DFT results

Compound & Space group & Functional & Remark & Result \\
\hline
Al$_4$IrCaSi$_2$ & No. 123 & r2SCAN+SOC & - & near-Fermi-level density of states (DOS, window half-width ≈ 0.4 eV) 0.201 states/eV per atom \\
AgCsTeCl$_6$ & No. 149 & PBEsol & doubtful & hole eff. mass (directional harmonic avg.) 4.236 m0 \\